Computed values

| compound | symmetry | method | formation enthalpy [eV/atom] |
|---|---|---|---|
| tetragonal CdSn4Te5 | No. 79 | vdW-DF3-opt1 | -0.31 |
| V4Rh | I4/m | r2SCAN+SOC | -0.30 |